crystal  case  functional  remark  result
SiO$_{2}$(101) surface (α-cristobalite) bearing 4.9 OH/nm² as single silanols  reaction O-SiMe3* + MgCp2 → O-Mg(C5H5)* + Si(C5H5)Me3 (inhibitor's displacement; following O-H* + SiMe3(NMe2) → O-SiMe3* + HNMe2; the grafted Si is bonded to one O of the surface), slab model with a 1.63 nm² lateral cell  r2SCAN+rVV10  not checked against measurements  E$_{ads}$ of the unreacted molecule (negative = bound) -0.88 eV; energy change on going from the separated reactants to the separated products 0.54 eV; reaction energy ΔE, separated reactants → separated products, at the most favorable site found 0.47 eV; pre-desorption reaction energy, from separated reactants to adsorbed products -0.24 eV; desorption energy of the gaseous product 0.77 eV
freestanding (001)-oriented Hf$_{0.5}$Zr$_{0.5}$O$_{2}$ thin film 6 cation layers thick, cut from the ferroelectric orthorhombic Pca2_1 phase  c is the polar axis, cation planes alternate between Hf and Zr, per 1×2 cell of 53 Å²: 1 × F⁻ addition on the positive surface, 1 × O-to-F exchange on the negative surface  r2SCAN+rVV10  not checked against measurements  polar displacement in the middle of the film as a fraction of the bulk value, along the bulk displacement direction 65 %; size of the in-plane polar shift between the cation and anion sublattices in the middle of the film 0.038 angstrom; out-of-plane cation displacement relative to the anions at the slab centre (towards the positive face) 0.188 angstrom